First-principles data

[DFT (r2SCAN)] Mn4Co8Ge3P (Pm-3m): mass per unit volume = 8.62 g cm⁻³, energy above the lowest-energy combination of other phases = 24 meV per atom, cohesive energy of the solid = 4.41 eV per atom, density of states at the Fermi energy = 0.27 per eV per atom
[r²SCAN+rVV10] Fe₂ZrS₇ (No. 31): mass per unit volume = 4.19 g cm⁻³, energy above the lowest-energy combination of other phases = 177 meV per atom, cohesive energy of the solid = 4.48 eV per atom
[DFT (r2SCAN)] germanium(IV) nitride (Ge₃N₄) (No. 220): mass per unit volume = 5.77 g cm⁻³, cohesive energy of the solid = 4.50 eV per atom [experiment: Ge3N4 (phase not stated): density 5.25 g/cm³ (300 K)]
[DFT (r2SCAN)] MoMnSi (No. 62): mass per unit volume = 7.32 g cm⁻³, cohesive energy of the solid = 4.87 eV per atom, density of states at the Fermi energy = 0.364 per eV per atom
[DFT (r2SCAN)] Cu₄ZrO₄ (No. 1): mass per unit volume = 6.83 g cm⁻³, energy above the lowest-energy combination of other phases = 66 meV per atom, cohesive energy of the solid = 5.15 eV per atom, density of states at the Fermi energy = 0.11 per eV per atom
[r²SCAN+rVV10] ScBi₃As₄ (No. 5): mass per unit volume = 7.94 g cm⁻³, energy above the lowest-energy combination of other phases = 69 meV per atom, cohesive energy of the solid = 3.38 eV per atom, density of states at the Fermi energy = 0.07 per eV per atom
[DFT (r2SCAN)] Fe₂CuGe (No. 194): mass per unit volume = 7.75 g cm⁻³, energy above the lowest-energy combination of other phases = 269 meV per atom, cohesive energy of the solid = 4.06 eV per atom, density of states at the Fermi energy = 0.32 per eV per atom
[r²SCAN+rVV10] MgZrAs₂Se₆ (No. 7): mass per unit volume = 5.09 g cm⁻³, energy above the lowest-energy combination of other phases = 34 meV per atom, cohesive energy of the solid = 3.82 eV per atom